{"formula": "NbRhP", "sg": "Pnma", "xc": "r²SCAN", "remark": "In frozen waves, with the same functional and other k-points, the mode nearest to the one at 76 cm⁻¹ lies at 87, so that frequency is doubtful", "per cent change in a-axis length for a unit-cell volume change of 1 per cent": 0.43, "percentage b-axis strain at 1% volumetric strain": 0.29, "Δc/c (%) per 1% ΔV/V": 0.28}
{"formula": "Hg4Te3S", "sg": "P-4m2", "xc": "r²SCAN+rVV10", "per cent change in a-axis length for a unit-cell volume change of 1 per cent": 0.31, "Δc/c (%) per 1% ΔV/V": 0.38}
{"formula": "Ge2SeS", "sg": "Pmc21", "xc": "r²SCAN+rVV10", "per cent change in a-axis length for a unit-cell volume change of 1 per cent": 0.00, "percentage b-axis strain at 1% volumetric strain": 0.55, "Δc/c (%) per 1% ΔV/V": 0.45}
{"formula": "CaNbO3", "sg": "Pnma", "xc": "r²SCAN", "per cent change in a-axis length for a unit-cell volume change of 1 per cent": 0.30, "percentage b-axis strain at 1% volumetric strain": 0.34, "Δc/c (%) per 1% ΔV/V": 0.37}
{"formula": "In2AlAs3", "sg": "I-4m2", "xc": "r²SCAN+rVV10", "per cent change in a-axis length for a unit-cell volume change of 1 per cent": 0.33, "Δc/c (%) per 1% ΔV/V": 0.34}
{"formula": "Ru4Si3", "sg": "Pnma", "xc": "r²SCAN", "per cent change in a-axis length for a unit-cell volume change of 1 per cent": 0.46, "percentage b-axis strain at 1% volumetric strain": 0.08, "Δc/c (%) per 1% ΔV/V": 0.46}
{"formula": "DyCo2Ge2", "sg": "I4/mmm", "xc": "r²SCAN", "per cent change in a-axis length for a unit-cell volume change of 1 per cent": 0.37, "Δc/c (%) per 1% ΔV/V": 0.27}
{"formula": "LaCuMgSe3", "sg": "P21/m", "xc": "r²SCAN", "per cent change in a-axis length for a unit-cell volume change of 1 per cent": 0.50, "percentage b-axis strain at 1% volumetric strain": 0.23, "Δc/c (%) per 1% ΔV/V": 0.23}
{"formula": "W5Si3-type V5Si3", "xc": "r²SCAN", "per cent change in a-axis length for a unit-cell volume change of 1 per cent": 0.31, "Δc/c (%) per 1% ΔV/V": 0.37}